First-principles data

Compound & Space group & System & Theory & Remark & Result & observed \\
\hline
ordered Mg$_{0.2}$Hg$_{0.8}$Te & No. 8 & Bi replacing Te (site 5 of 5), substituted fraction x = 1/15 & hybrid DFT (HSE06) & doubtful: it includes the strain energy of another functional's geometry & substitution energy 1.90 eV & - \\
Mg3Pb3P2TeO14 & P321 & Ti substituting for P, 1 in 4 & DFT (PBEsol) & - & net spin moment of the cell 1 μB; largest spin moment on one atom 0.159 μB & - \\
Sr$_3$PdSn$_3$Bi$_2$(10$\bar{1}$0) & No. 189 & 21.2 Å thin film & DFT (r2SCAN) & - & work function 2.89 eV & - \\
CsTlSe$_2$ & No. 140 & - & hybrid DFT (HSE06) & - & computed band gap 2.04 eV & - \\
CuPN2 & I-42d & Se substituting for N, 1 in 20 & DFT (r2SCAN) & doubtful: the cell isn't fully relaxed & net spin moment of the cell 1 μB; largest spin moment on one atom 0.209 μB & - \\
Ba2Ga4PSe7 & P1 & middle pair & DFT (PBEsol) & - & interaction energy of the pair (negative for attraction) -1.288 eV & - \\
Mo$_3$Co$_3$Al$_2$(10$\bar{1}$0) & No. 155 & 8.0 Å thin film & DFT (r2SCAN) & - & surface energy 2.39 J/m2 & - \\
RbAuF$_6$ & No. 148 & neutral F vacancy defect, 24-site supercell & DFT (r2SCAN) & - & net spin moment of the cell 1 μB; largest spin moment on one atom 0.426 μB & - \\
tetragonal diiron boride & - & Pb replacing Fe, substituted fraction x = 1/16 & DFT (r2SCAN) & - & density of states within about 0.4 eV of the Fermi level 0.499 states/eV per atom; spin polarisation near the Fermi level -42.56 %; net spin moment of the cell 33.82 μB; largest spin moment on one atom 2.612 μB & - \\
Ca1 Cl6 Mn1 & C2 & nanosheet, 1 monolayer & rVV10 & - & hole mass (harmonic mean over directions) 7.814 m_e; largest spin moment on one atom 2.803 μB & - \\
BaCdOPo & P63mc & - & DFT (PBEsol) & - & elastic constant C13 23.48 GPa; elastic constant C33 50.08 GPa; elastic constant C44 17.38 GPa; Poisson's ratio (Hill average) 0.310; longitudinal speed of sound in a polycrystal 3.013 km/s; transverse speed of sound in a polycrystal 1.581 km/s & - \\
Ba$_4$PtP(001) & No. 15 & 6.3 Å thin film & r2SCAN+SOC & - & density of states within about 0.2 eV of the Fermi level 0.823 states/eV per atom & - \\
SnZrBr$_6$(11$\bar{2}$0) & No. 148 & 6.8 Å thin film & r2SCAN+D3(BJ)-ATM & - & ionization energy 6.94 eV & - \\
UCoGa5 & P4/mmm & Ni substituting for Co, 1 in 4 & DFT (r2SCAN) & - & density of states within about 0.4 eV of the Fermi level 0.838 states/eV per atom & - \\
Zr$_2$TiIn & No. 123 & Nb replacing Zr, substituted fraction x = 1/16 & DFT (r2SCAN) & - & density of states within about 0.4 eV of the Fermi level 1.054 states/eV per atom & - \\
La$_4$YGa$_5$(110) & No. 123 & 5.2 Å thin film & hybrid DFT (HSE06) & - & computed band gap 0.00 eV & - \\
Al2O3 & P63/mmc & (10-10) surface, 5.2 Å film & DFT (LDA) & - & computed smallest direct gap 3.139 eV & bulk Al2O3 (α, R-3c): band gap 8.7 eV (single crystal) \\
Sc$_3$Pd$_{12}$Sb & No. 123 & neutral Pd vacancy defect (site 1 of 5), 32-site supercell & DFT (r2SCAN) & - & mean outward shift of the defect site's first shell of neighbours -0.031 Å; largest shift of a host atom 0.050 Å & - \\
ScTlSe$_2$ & No. 166 & - & DFT (r2SCAN) & - & volume 26.2 Å³/atom & - \\
Ag$_5$Cu$_2$ & No. 139 & neutral Ag vacancy defect (site 3 of 3), Ag-rich environment, 35 atoms per supercell & vdW-DF-cx & doubtful: it includes the strain energy of another functional's geometry & formation energy 1.22 eV & - \\
ordered AlP$_{0.4}$Sb$_{0.6}$ & No. 119 & - & DFT (PBEsol) & - & transverse speed of sound in a polycrystal 3.034 km/s; elastic Debye temperature 342.3 K & - \\
GaB$_2$P$_3$ & No. 156 & neutral P vacancy defect (site 6 of 6), 48-atom cell, chemical potentials of the pure elements & DFT (r2SCAN) & - & formation energy 4.65 eV & - \\
Ti$_5$Co$_2$ & No. 2 & Ta replacing Ti (12-fold site), substituted fraction x = 1/20 & DFT (LDA) & doubtful: it includes the strain energy of another functional's geometry & substitution energy 0.57 eV & - \\
Co$_3$Si & No. 221 & neutral Si vacancy defect, 32-site supercell & TM & - & density of states within about 0.4 eV of the Fermi level 1.250 states/eV per atom; spin polarisation near the Fermi level -67.24 %; largest spin moment on one atom 1.430 μB & - \\
FrTlCl$_3$(110) & No. 225 & 15.6 Å thin film & hybrid DFT (HSE06) & - & surface energy 0.11 J/m2 & - \\
SrSnO3 & Cmcm & (110) surface, 6.1 Å film & hybrid DFT (HSE06) & - & computed band gap 3.46 eV & bulk SrSnO3 (perovskite, Pnma): optical gap 4.06 eV \\
Y$_8$PtP$_3$Te$_4$ & No. 166 & Cl replacing Te (site 1 of 2), 6.25% Cl substitution & DFT (r2SCAN) & - & lattice constant a 8.318 Å; lattice constant c 21.06 Å; mean distance from the doped site to its 6 nearest neighbours 3.186 Å; change in volume per atom -0.276 % & - \\
Fe$_2$Ni(001) & No. 62 & 11.3 Å thin film & DFT (PBEsol) & - & surface energy 2.72 J/m2 & - \\
dinickel silicide & No. 189 & In replacing Si (11-fold site), substituted fraction x = 1/9 & vdW-DF-cx & doubtful: it includes the strain energy of another functional's geometry & substitution energy 1.96 eV & - \\
ZrIrCuAl(110) & No. 216 & 8.9 Å thin film & PET-OMat-S (machine-learned potential) & - & surface energy 1.45 J/m2 & - \\
ordered In$_{0.2}$Al$_{0.8}$P$_{0.8}$Sb$_{0.2}$ & No. 160 & neutral P antisite on the In site, 40-site supercell & r2SCANh & - & computed gap between filled and empty levels 0.101 eV & - \\
stannite Cu2ZnGeS4 & I-42m & Pb substituting for Zn, 1 in 4 & r2SCAN+rVV10+SOC & doubtful: it includes the strain energy of another functional's geometry & substitution energy 2.22 eV & - \\